Calculated properties

We ran transition-state theory on rev-vdW-DF2//r2SCAN+rVV10 (no better than guessing on published processes) on the initial uptake of tricarbonyl(2,3-dimethylbutadiene)ruthenium after the inhibitor ethanol (100 Pa; a full layer wherever it stays) on bare TiN(100) versus amorphous Si3N4 with 4.3 NH2 and 4.3 NH per nm² (precursor at 10 Pa) (remark: this method missed its lab check on sticking probabilities; first steps on ideal surfaces, not a film's selectivity; one patch of a glass that a learned potential made; the limits are for a further step that takes 1 s or no time; the slab has a lower form; this approach missed its lab check on selectivity; uptake on Si3N4 is rough; uptake on TiN(100) is rough) and found that its lower limit of log10 of the uptake rate on TiN(100) over that on Si3N4 (150 °C) is -16.2, its lower limit of log10 of the uptake rate on TiN(100) over that on Si3N4 (250 °C) is -16.1, its lower limit of log10 of the uptake rate on TiN(100) over that on Si3N4 (350 °C) is -16.1, its upper limit of log10 of the uptake rate on TiN(100) over that on Si3N4 (150 °C) is -10.9, its upper limit of log10 of the uptake rate on TiN(100) over that on Si3N4 (250 °C) is -9.3 and its upper limit of log10 of the uptake rate on TiN(100) over that on Si3N4 (350 °C) is -8.2.
We ran harmonic transition-state theory on RPBE//rev-vdW-DF2 on the dissociation of adsorbed CH2NCCH into adsorbed CHCNCH and H on Ru(10-11) and found that its log10 of the forward rate constant in s⁻¹ (200 °C) is 7.1, its log10 of the forward rate constant in s⁻¹ (300 °C) is 8.2, its log10 of the forward rate constant in s⁻¹ (400 °C) is 9.0, its log10 of the backward rate constant in s⁻¹ (300 °C, per site at unit coverages) is 8.1 and its log10 of the reaction probability per collision from the gas (300 °C) is 0.0.
When a Zn atom (bonded to 4 O at 1.88 to 2.08 Å) (the lower in coupling of 2 such) in a-InZnO (In:Zn = 1:5) (undefected host, quenched structure no. 1) is calculated with r²SCAN (remark: such values missed their lab check; a learned potential made the glass), the quadrupole coupling C_Q of ⁶⁷Zn is -30.0 MHz and the field-gradient asymmetry η is 0.83.
We ran rev-vdW-DF2//r2SCAN+rVV10 on Mo(NMe2)4 adsorbed on bare Cu2O(111) (coverage 0.81 × 10¹⁴ cm⁻², molecular state) (remark: not checked against measurements; partly dissociated, with a bond stretched by over 18%) and found that its adsorption energy (negative if bound) is -2.56 eV.
When an M-phase (P21/c) Hf0.5Zr0.5O2 (-101) film with 8 layers of metal ions and vacuum on both sides (ordering: alternating Hf/Zr planes, cell: 2×1, adsorbates: none) is calculated with r2SCAN+rVV10 (remark: not checked against measurements), the mean bond length in cation layer 1 (counted from the surface, mean of both faces) is 2.036 Å, the mean bond length in cation layer 2 (counted from the surface, mean of both faces) is 2.132 Å, the mean bond length in cation layer 3 (counted from the surface, mean of both faces) is 2.154 Å and the mean bond length in cation layer 4 (counted from the surface, mean of both faces) is 2.133 Å.
When Nb3Be2 (P4/mbm, no. 127) is calculated with r2SCAN with spin–orbit coupling + Boltzmann transport (remark: the same calculation in r2SCAN missed its lab check; the mean free path is too short for Boltzmann transport to be reliable), the phonon-limited resistivity at 295 K (along a) is 49.9 μΩ cm, the phonon-limited resistivity at 295 K (along c) is 29.4 μΩ cm and the phonon-limited resistivity at 295 K (averaged over directions) is 40.5 μΩ cm.
We ran CCSD(T)//PBE0-D3(BJ) on the gas-phase reaction InH3(OH2) → InH3 + H2O and found that its bond dissociation enthalpy at 298 K is 42.5 kJ/mol.
When the C-C pair (C_{Si}–C_{Si}) in 4H-silicon carbide (4H polytype, charge +2, C1 symmetry, local vibrational mode: the 3rd highest of 4 found about its light atoms) is calculated with r²SCAN (remark: the structure may be metastable in r2SCAN; the structure changed as it relaxed; further local modes may be missing; may lie within the host's longitudinal optical band), the isotope shift of the harmonic wavenumber (¹³C in place of ¹²C at both of the defect's C) is -19.5 cm-1.
We ran PBEsol ΔSCF on r2SCAN+rVV10 geometries on a C atom (in C2F3O2; bonded to 3 F and C) of reacted CF3COOH (split into C2F3O2 (on Mo) and H (on Mo)) on p(2×1)-O/Mo(110) (0.5 ML, threefold hollow) (adsorbed at an areal density of 0.89/nm²) (remark: not checked against measurements; other products may be lower) and found that its core-level C 1s binding-energy shift (relative to C bonded to 3 F and C in gaseous CF3COOH, after adding the adsorbate-free surface's work function) is -2.07 eV.
When the enol form of acetylacetone adsorbed on the clean MgO(100) surface (coverage 0.71 per nm², reacted: split into C5H7O2 (on Mg) and H (on O), 1 O-H bond opened) is calculated with HSE06-D3//r2SCAN+rVV10 (remark: other products may be lower), the reactive adsorption energy from the gas (negative if exothermic) is -1.59 eV.
We ran r2SCAN + Kubo-Greenwood on PBEsol geometries on Au randomly substituted for Al in AuAl (P21/m, no. 11) (6.0 defects per 100 lattice sites, i.e. 12% of the Al sublattice, static lattice, directionally averaged) (remark: not checked against measurements; the perfect host distorts too; a cell changed shape, which a film might not allow) and found that its residual resistivity is 27.4 μΩ cm and its residual resistivity per defect concentration is 4.6 μΩ cm per % of sites.
We ran r²SCAN on an In atom (with a share of the trapped electrons; neighbours O at 2.14, 2.19 and 2.25 Å; nearest metal In at 2.97 Å; 1.51 Å from the defect) at an O vacancy (charge 0; the missing O was bonded to 3 In and 1 Ga; nearest metals In at 1.5 Å, In at 2.1 Å, Ga at 2.5 Å, In at 2.8 Å and Ga at 3.5 Å) in amorphous form of InGaZnO4 (remark: not checked against measurements; a learned potential made the glass; with the core hole its sign may differ) and found that its initial-state In 1s binding-energy shift (relative to its element's mean in the defect-free film) is 0.18 eV and its initial-state In 1s binding-energy shift (relative to the same atom without the defect) is 0.09 eV.
We ran PBE0-D3(BJ)//ωB97X-D3(BJ) on the gas-phase ion-pair formation e⁻ + dmbd → CH3C(CH2)C(CH)CH3⁺ (rearranged) + H⁻ + e⁻ (parent molecule: 2,3-dimethyl-1,3-butadiene) (remark: not checked against measurements) and found that its thermochemical threshold energy at 0 K is 10.06 eV.
When cation–anion codoped Pca2₁ Hf0.5Zr0.5O2 (Ta on 3.12% of cation sites, N on 1.56% of anion sites) (cell and ions relaxed to zero stress, single Zr16Hf15TaO63N SQS cell, single-domain state, 1 along the long axis, 3 along P measured from the fluorite phase) is calculated with HSE (remark: not checked against measurements), the elastic constant C44 is 95 GPa, the elastic constant C55 is 87 GPa and the elastic constant C66 is 128 GPa.
We ran r2SCAN on r2SCAN+rVV10 geometries on the adsorbed product of the step O-H* + HfCp(NMe2)3 → O-Hf(C5H5)(NMe2)2* + HNMe2 on hydroxylated (-111) surface of monoclinic HfO2 with 2.3 terminal and 2.3 bridging OH groups per nm² (adsorbed at an areal density of 0.76/nm²) (remark: the product may have lower forms) and found that its shift of the vacuum level by the adsorbate (relative to the adsorbate-free surface) is -0.51 eV.
When H⁺ release from [Ga(C2H3N3)(H2O)5]³⁺ to form [Ga(C2H3N3)(OH)(H2O)4]²⁺ in aqueous solution (ligand, in any protonation state: 1,2,4-triazole) is calculated with LC-ωPBE-D3(BJ)/SMD//B3LYP-D4 with no outer waters and a literature proton hydration energy (remark: the same calculation in ωB97M-V/SMD missed its lab check; the method's mean absolute error on like measurements is 4.1 log units), the pKa at 25 °C is -1.1.
We ran HISS on V_O near the Si4O5N2/Si(001) interface (2.8 Å from interface 1 in a-Si4O5N2, coordinated by 2 Si) (remark: one site in one model; one charge is only metastable; includes a wider rearrangement of the stack; not converged with the cell's size; the same calculation in HSE06 missed its lab check) and found that its transition level above valence band of Si (+2/0) is -0.38 eV and its transition level above valence band of Si (+1/0) is -0.57 eV.
When a regular Si-O bond near the interface of amorphous SiO2 on amorphous InGaZnO4 (0.1 Å into the amorphous InGaZnO4 from interface 2, total charge 0, reaction: Si-O + H2 → Si-H + H-O) is calculated with r²SCAN (remark: one path at one site in one model; an end point may not be fully relaxed; the path dips below its end; the products have a lower arrangement; not checked against measurements), the energy of the final state relative to the neutral site alone and H2 in the gas is 1.54 eV.
When ZrO2 + 3.12 at.% Sr (cation basis), orthorhombic Pbca, antipolar, with 1.56% of O sites empty to balance the dopant charge (epitaxially strained to the (111) plane of the polar phase at -3% biaxial strain, in its own lowest-energy orientation, single Zr31SrO63 SQS) is calculated with HSE06 on r2SCAN+rVV10 geometries (remark: not checked against measurements), the highest filled level relative to the polar Pca21 film's (aligned at the anions) is -0.10 eV and the lowest empty level relative to the polar Pca21 film's (aligned at the anions) is 0.22 eV.
We ran GGA-PBEsol on a random distribution of interstitial nitrogen in tungsten (Im-3m, no. 229) (12.0 for every 100 atomic sites of the perfect crystal) and found that its shortest distance from N to the nearest N is 2.39 Å, its shortest distance from N to the nearest W is 1.90 Å and its shortest distance from W to the nearest W is 2.49 Å.
When the dissociation of adsorbed HCN into adsorbed CN and H on Ir(211) is calculated with r2SCAN+rVV10//rev-vdW-DF2 (remark: the same calculation in rev-vdW-DF2 missed its lab check), the activation barrier from the adsorbed reactant is 0.44 eV and the energy of the transition state relative to the gas-phase reactant is -1.83 eV.
When wurtzite-structure AlN containing 25 at.% strontium and 25 at.% titanium relative to total cations (no applied stress, one SQS realization with cell contents Al24Sr12Ti12N48, uniformly poled (one domain)) is calculated with r²SCAN (remark: not checked against measurements), the elastic constant C11 is 221 GPa, the elastic constant C12 is 118 GPa, the elastic constant C13 is 97 GPa, the elastic constant C33 is 197 GPa and the elastic constant C44 is 69 GPa.
We ran r2SCAN-D4//ωB97X-D3(BJ) on the reaction GeCl4(g) + SiH2Cl2(g) → GeCl3SiHCl2(g) + HCl(g) (remark: not checked against measurements) and found that its reaction enthalpy at 298 K is 43.5 kJ/mol.
When the band of the O-H stretch of hydrogen-bonded OH bonded to two Sr and Ti (4 modes per cell) on hydroxylated tetragonal SrTiO3(001), SrO-ended, with 3.3 OH that bridge two Sr and 3.3 lattice OH per nm² (lateral cell size 1.2 nm²) is calculated with rev-vdW-DF2 (remark: not checked against measurements; the real surface's full reconstruction is left out), the infrared intensity (per cell, field normal to the surface) is 980 km/mol.